First-principles data

Compound  Space group  Case  Theory  Remark  Result
h-BN  P63/mmc  C on B's site next to N on B's site, at the measured lattice, charge -1  r²SCAN  -  Bader charge of B (one atom 3.9 Å from the defect's centre) 2.21 e; Bader charge of N (one atom 4.0 Å from the defect's centre) -2.22 e
Pb2ZrTiO6  R3m  Pt on Pb's site, on the 3a site with 9 O neighbours at a mean 2.77 Å  DD-RSH-CAM  spin-orbit coupling matters here, and is left out; less sure for a partly filled d or f shell  transition level above valence band (+4/+2) 0.37 eV; transition level below conduction band (+4/+2) 4.04 eV; transition level above valence band (+2/0) 1.12 eV; transition level below conduction band (+2/0) 3.29 eV